First-principles data

Task: estimate the revPBE result for the (100) facet of monoclinic GeSiN2O (P2_1, No. 4) (19.3 Å film) (remark: doubtful: it includes the strain energy of another functional's geometry).
Answer: surface energy σ 1.56 J m⁻²

Q: What does PET-OMat-S (machine-learned potential) give for the (010) facet of monoclinic CaSc2ZrO6 (P2_1/c, No. 14) (10.3 Å film)?
A: The surface energy σ is 0.44 J m⁻².

Task: estimate the DFT-PBEsol result for the (100) facet of tetragonal AgCuIn4 (I422, No. 97) (6.8 Å film).
Answer: surface energy σ 0.65 J m⁻²

Task: estimate the EAM (force field) result for the (110) facet of tetragonal TiAuAg2 (P4/mmm, No. 123) (4.8 Å film).
Answer: surface energy σ 0.90 J m⁻²

Task: estimate the DFT-PBE result for the (001) facet of naquite (iron monosilicide) (4.4 Å film) (remark: doubtful: it includes the strain energy of another functional's geometry).
Answer: surface energy σ 2.39 J m⁻²

Task: estimate the DFT-r2SCAN result for the (10-10) facet of wurtzite indium(III) nitride (P6_3mc, No. 186) (6.2 Å film).
Answer: surface energy σ 1.35 J m⁻²

Task: estimate the DFT-PBE result for the (100) facet of cotunnite-type calcium hydride (14.8 Å film).
Answer: surface energy σ 0.54 J m⁻²

Task: estimate the revPBE result for the (010) facet of orthorhombic Mo3Al (Immm, No. 71) (4.4 Å film) (remark: doubtful: it includes the strain energy of another functional's geometry).
Answer: surface energy σ 2.23 J m⁻²

Q: What does SevenNet-0 (machine-learned potential) give for the (010) facet of orthorhombic ZrTiNbN3 (Imm2, No. 44) (8.9 Å film)?
A: The surface energy σ is 0.99 J m⁻².

Task: estimate the PET-MAD-S 1.6 (machine-learned potential) result for the (11-20) facet of θ-tantalum mononitride (10.2 Å film).
Answer: surface energy σ 3.33 J m⁻²

Q: What does DFT-PBEsol give for the (11-20) facet of rhombohedral ordered Sc0.5Ga0.5N (R-3m, No. 166) (9.3 Å film)?
A: The surface energy σ is 2.26 J m⁻².

Q: What does PET-OMAD-S+D3(BJ) (machine-learned potential) give for the (110) facet of monoclinic AlTaO4 (aluminium tantalate) (C2/m, No. 12) (10.9 Å film)?
A: The surface energy σ is 1.30 J m⁻².

Q: What does DFT-PBE give for the (11-20) facet of rhombohedral AgBiS2 (silver bismuth disulfide) (R-3m, No. 166) (4.1 Å film) (remark: doubtful: it includes the strain energy of another functional's geometry)?
A: The surface energy σ is 0.19 J m⁻².

Q: What does EAM (force field) give for the (11-20) facet of hexagonal FeCo (P-6m2, No. 187) (8.5 Å film)?
A: The surface energy σ is 2.02 J m⁻².

Q: What does PET-MAD-S 1.6 (machine-learned potential) give for the (100) surface of Ag2GeS3 (Cmc21) (17.5 Å film)?
A: The surface energy σ is 0.17 J m⁻².

Task: estimate the PET-OMat-S (machine-learned potential) result for the (11-20) facet of trigonal CdNiO2 (P3m1, No. 156) (4.9 Å film).
Answer: surface energy σ 0.69 J m⁻²